DFT results

When Mg2SiO4 (space group P-3m1) is calculated with HSE06+BSE, the E_B of the lowest-lying direct exciton is 0.769 eV and the n at 589 nm including e–h interaction is 1.724. Experiment gives Mg2SiO4 (olivine) a refractive index of 1.651 (at 589 nm, mean index).

We ran HSE06+BSE on Na2CdSiS4 (space group I-42m) and found that its E_B of the lowest-lying direct exciton is 0.546 eV, its optical gap (lowest bright exciton) is 3.451 eV and its n at 589 nm including e–h interaction is 2.450.

We ran HSE06+BSE on a two-dimensional crystal of Sn3ZnO4 (space group Amm2) (1 layer) and found that its E_B of the lowest-lying direct exciton is 1.433 eV and its optical gap (lowest bright exciton) is 2.495 eV.

We ran HSE06+BSE on a sheet of Zr3S5Te (space group P31m) (1 layer) and found that its E_B of the lowest-lying direct exciton is 0.597 eV and its optical gap (lowest bright exciton) is 1.366 eV.

When SrGeF6 (space group Immm) is calculated with HSE06+BSE, the E_B of the lowest-lying direct exciton is 2.984 eV, the optical gap (lowest bright exciton) is 6.648 eV and the n at 589 nm including e–h interaction is 1.377.

We ran HSE06+BSE on SrSnF6 (space group Immm) and found that its E_B of the lowest-lying direct exciton is 3.111 eV, its optical gap (lowest bright exciton) is 5.692 eV and its n at 589 nm including e–h interaction is 1.384.

We ran HSE06+BSE on BiYO3 (space group Pna21) and found that its E_B of the lowest-lying direct exciton is 0.431 eV, its optical gap (lowest bright exciton) is 3.982 eV, its energy at which optical absorption first reaches 10 per micrometre is 3.861 eV, its reflectivity at 589 nm is 18.24 % and its real part of the complex refractive index at 589 nm is 2.491.

We ran HSE06+BSE on a two-dimensional crystal of Ag2CdP2S6 (space group C2/c) (1 layer) and found that its E_B of the lowest-lying direct exciton is 0.673 eV.

We ran HSE06+BSE on KLi7O4 (space group P-43m) and found that its E_B of the lowest-lying direct exciton is 1.117 eV, its optical gap (lowest bright exciton) is 4.701 eV and its n at 589 nm including e–h interaction is 1.822.

When a two-dimensional crystal of AlPS4 (space group C2/m) (1 layer) is calculated with HSE06+BSE, the E_B of the lowest-lying direct exciton is 1.114 eV and the optical gap (lowest bright exciton) is 2.974 eV.

When BaSrPbF6 (space group Imm2) is calculated with HSE06+BSE, the E_B of the lowest-lying direct exciton is 1.504 eV, the optical gap (lowest bright exciton) is 5.175 eV and the n at 589 nm including e–h interaction is 1.721.

When SrCdH4F8 (space group F222) is calculated with HSE06+BSE, the E_B of the lowest-lying direct exciton is 1.778 eV, the optical gap (lowest bright exciton) is 6.329 eV, the energy at which optical absorption first reaches 10 per micrometre is 6.384 eV, the reflectivity at 589 nm is 3.807 % and the real part of the complex refractive index at 589 nm is 1.485.